## MoAl5 (P6322), electrons
HSE06 + spin-orbit coupling results
600 K Seebeck coefficient when doped to 1e+18 carriers per cubic centimeter: 5 μV K⁻¹
600 K Seebeck coefficient when doped to 1e+19 carriers per cubic centimeter: 5 μV K⁻¹
600 K Seebeck coefficient when doped to 1e+20 carriers per cubic centimeter: 5 μV K⁻¹

## MnRuSi (No. 62)
r²SCAN + spin-orbit coupling results
Mn orbital moment for magnetization along the a axis: 0.021 Bohr magnetons
Ru orbital moment for magnetization along the a axis: 0.013 Bohr magnetons
Mn orbital magnetic moment (spin quantization axis along b): 0.021 Bohr magnetons

## CaAu$_4$Al$_3$ (No. 123)
r²SCAN results
abs(C$_Q$) for Au: 88.3 MHz
Au NQR frequency ν$_{NQR}$ (highest line): 44.3 MHz

## TaMnIr$_2$ (No. 139)
r²SCAN results
zz component of the Ta electric-field-gradient tensor in its principal axis system: -1.76 ×10²¹ V/m²
abs(C$_Q$) for Ta: 135 MHz
Ta NQR frequency ν$_{NQR}$ (highest line): 28.9 MHz
zz component of the Mn electric-field-gradient tensor in its principal axis system: 0.00 ×10²¹ V/m²
zz component of the Ir electric-field-gradient tensor in its principal axis system: 7.33 ×10²¹ V/m²

## Ag$_2$GaAlO$_4$ (No. 164)
r²SCAN results
specific heat capacity at 300 K: 0.411 J/(g K)

## lithium dihydrogen phosphite (LiH$_2$PO$_3$) (No. 33), at T = 300 K
r²SCAN results
lattice thermal conductivity: 3.2 W m-1 K-1
isotopically pure κ$_{ph}$: 3.2 W m-1 K-1
polycrystalline lattice thermal conductivity (100 nm grain size): 2.6 W m-1 K-1
phononic thermal diffusivity: 1.5 mm²/s
heat-capacity-weighted anharmonic phonon linewidth as a percentage of frequency: 2.1

## Zr2PdSb3 (P-4m2)
r²SCAN results
hyperbolic window width: 0.10 eV

## NiAs-type IrSb, neutral vacant Sb site, Sb-rich conditions
r²SCAN results
remark: ends as Ir on Sb's site, 4.8 Å from a vacancy of Ir
formation energy: 1.56 eV

## Fe2OsCl8 (P-1)
r²SCAN+U+rVV10 results
in-plane effective electron mass m*$_e$,∥: 18 mₑ
density of states effective mass for electrons: 15 mₑ
effective density of states at the conduction band edge at 300 K: 1.4e+21 per cm³
spacing of the two lowest conduction bands in the spin channel of the CBM: 0.28 eV
m$_h$*: 8.6 mₑ
in-plane effective mass of holes: 13 mₑ

## SrIrAl$_2$ (No. 166)
r²SCAN results
abs(C$_Q$) for Ir: 234 MHz
Ir NQR frequency ν$_{NQR}$ (highest line): 117 MHz

## F6K2Th (P-62m), valence-band holes
HSE06 + spin-orbit coupling results
remark: The holes are so heavy that they may hop rather than move in bands, which the calculation assumes
900 K Seebeck coefficient when doped to 1e+18 carriers per cubic centimeter: 867 μV K⁻¹
900 K Seebeck coefficient when doped to 1e+19 carriers per cubic centimeter: 668 μV K⁻¹
900 K Seebeck coefficient when doped to 1e+20 carriers per cubic centimeter: 470 μV K⁻¹
900 K Seebeck coefficient when doped to 1e+21 carriers per cubic centimeter: 272 μV K⁻¹

## MoIBr$_3$ (No. 12)
r²SCAN results
Curie point temperature: 185 K
mean-field critical temperature: 242 K
paramagnetic Curie temperature θ$_p$: 242 K
spin wave (SW) bandwidth W$_{SW}$: 100 meV
spin-wave stiffness: 360 meV Å²
A$_{ex}$: 1.9 pJ/m

## Ag$_2$CdO$_4$ (No. 88), holes
HSE06 + spin-orbit coupling results
remark: The holes are so heavy that they may hop rather than move in bands, which the calculation assumes
600 K Seebeck coefficient when doped to 1e+18 carriers per cubic centimeter: 865 μV K⁻¹
600 K Seebeck coefficient when doped to 1e+19 carriers per cubic centimeter: 667 μV K⁻¹
600 K Seebeck coefficient when doped to 1e+20 carriers per cubic centimeter: 469 μV K⁻¹
600 K Seebeck coefficient when doped to 1e+21 carriers per cubic centimeter: 271 μV K⁻¹

## HgIn$_4$As$_4$Se (No. 160)
r²SCAN+rVV10 results
rms atomic displacement of mercury per Cartesian direction at 0 K: 0.048 Å
rms atomic displacement of indium per Cartesian direction at 0 K: 0.043 Å
rms atomic displacement of arsenic per Cartesian direction at 0 K: 0.044 Å
rms atomic displacement of selenium per Cartesian direction at 0 K: 0.046 Å

## Y$_2$PdPt (No. 11)
r²SCAN results
zz component of the Pt electric-field-gradient tensor in its principal axis system: -19.5 ×10²¹ V/m²
Pt-site field-gradient asymmetry parameter: 0.71

## LaTa3O9 (Pnma), at 300 K
r²SCAN results
median heat-carrier MFP: 5.7 nm
median lifetime of the phonons responsible for heat conduction: 1.7 ps

## pyrite platinum diphosphide, vacant P site
HSE results
transition level ε(0/+) measured from the VBM: 0.48 eV
transition level ε(0/+) measured down from the CBM: 1.20 eV
transition level ε(−/0) measured from the VBM: 0.83 eV
transition level ε(−/0) measured down from the CBM: 0.86 eV
transition level ε(2−/−) measured from the VBM: 1.06 eV
transition level ε(2−/−) measured down from the CBM: 0.63 eV

## CuAuGa (No. 40), 197Au Mössbauer parameters
r²SCAN results
quadrupole splitting ΔE$_Q$ of Au: -1.37 mm/s
zz component of the Au electric-field-gradient tensor in its principal axis system: -12.9 ×10²¹ V/m²
Au-site field-gradient asymmetry parameter: 0.03

## CaAu$_4$As (No. 216)
r²SCAN results
zz component of the Au electric-field-gradient tensor in its principal axis system: -28.6 ×10²¹ V/m²
Au-site field-gradient asymmetry parameter: 0.00
abs(C$_Q$) for Au: 378 MHz
Au NQR frequency ν$_{NQR}$ (highest line): 189 MHz

## Ca$_8$Ga$_2$Ge (No. 12)
r²SCAN results
abs(C$_Q$) for Ge: 19.8 MHz
Ge NQR frequency ν$_{NQR}$ (highest line): 3.24 MHz

## CrSiS$_3$ (No. 148)
r²SCAN + spin-orbit coupling results
orbital moment of Cr for c-axis magnetisation: -0.016 Bohr magnetons
Cr orbital moment for magnetization along the a axis: -0.015 Bohr magnetons

## rutile titanium dioxide (No. 136), Ti-site Ir, in the growth environment that most promotes this defect
r²SCAN with HSE06 band edges results
remark: further charges may be stable
formation energy with the Fermi level at midgap: 0.63 eV

## CaHfIrO$_6$ (No. 163)
r²SCAN + spin-orbit coupling results
m$_L$(Ir) with the spin axis along [0.16 0 1]: -0.029 Bohr magnetons
m$_L$(O) with the spin axis along [0.16 0 1]: 0.011 Bohr magnetons
m$_{orb}$(Ir) for M ∥ [120]: -0.019 Bohr magnetons
m$_{orb}$(O) for M ∥ [120]: 0.012 Bohr magnetons

## Ca$_2$IrSi$_2$ (No. 127)
r²SCAN results
zz component of the Ir electric-field-gradient tensor in its principal axis system: 38.6 ×10²¹ V/m²
Ir-site field-gradient asymmetry parameter: 0.00